Crystal	Space group	System	Theory	Result
triclinic MoWTi₂C₃	P1	hafnium dopant on a titanium site (Hf_Ti) (site 2 of 2), substitution level 1/8	r2SCAN+rVV10	density of states within about 0.4 eV of the Fermi energy 0.351 states/eV per atom
α-VSr₂O₄	I4/mmm	scandium dopant on a vanadium site (Sc_V), substitution level 1/5	PBEsol	substitution energy E_sub -1.98 eV